Simulation summary

1. Fm-3m NbN(100) on P42/nmc HfO2(001): r2SCAN+rVV10 shortest nearest-neighbor distance across the interface 2.12 Å, interface dipole -1.44 eV
2. rhombohedral BaTiO3 (11-20)/orthorhombic CaZrO3 (001): r2SCAN+rVV10 work of separation 2.58 J/m2, shortest nearest-neighbor distance across the interface 2.05 Å, interface dipole 0.0291 eV
3. PtSeS/MoTe2 bilayer: r2SCAN+rVV10 with HSE06 band edges conduction-band edge of PtSeS above that of MoTe2 -0.698 eV
4. Cd0.5Zn0.5Se/Zn0.25Cd0.125Mg0.625Se heterojunction, pseudomorphic on InP(001): HSE06+SOC conduction-band edge of Zn0.25Cd0.125Mg0.625Se above that of Cd0.5Zn0.5Se 0.592 eV, valence-band edge of Cd0.5Zn0.5Se above that of Zn0.25Cd0.125Mg0.625Se 0.474 eV, computed E_g(Cd0.5Zn0.5Se) 1.75 eV, computed E_g(Zn0.25Cd0.125Mg0.625Se) 2.82 eV
5. P63/mmc Pm(0001) on Pm-3m TiTc(100): r2SCAN+rVV10 work of separation 3.72 J/m2, shortest nearest-neighbor distance across the interface 2.59 Å, work function difference (Pm minus TiTc) -0.916 eV
6. Fm-3m LaN(100) on Pm-3m SrTiO3(110), fit 2: r2SCAN+rVV10 with HSE06 band edges valence-band edge of LaN above that of SrTiO3 2.72 eV, conduction-band edge of LaN above that of SrTiO3 0.0267 eV
7. LaOCl/HgI2 bilayer: r2SCAN+rVV10 with HSE06 band edges (remark: this method failed a lab check: barrier for holes) valence-band edge of HgI2 above that of LaOCl 1.57 eV
8. tetragonal NaPd4Zn8 [I4/mmm]: r2SCAN E_f -0.37 eV atom⁻¹
9. tetragonal MgF2 (101) on a rhombohedral CdCN2 (01-12) substrate: r2SCAN+rVV10 with HSE06 band edges valence-band edge of MgF2 above that of CdCN2 -4.16 eV, conduction-band edge of MgF2 above that of CdCN2 1.87 eV
10. Ir (111)/Sb2O3 (100) (valentinite structure): r2SCAN+rVV10 metal–substrate distance 2.40 Å
11. orthorhombic ScAlO3 (001)/cubic Y2O3 (110): r2SCAN+rVV10 work of separation 1.89 J/m2, shortest nearest-neighbor distance across the interface 2.02 Å, interface dipole 1.68 eV
12. amorphous Si0.6Sr0.4O0.97N0.42 on GaN: r2SCAN with hybrid band edges (remark: a learned potential made the glass) valence band offset (barrier for holes from GaN into Si0.6Sr0.4O0.97N0.42) 0.361 eV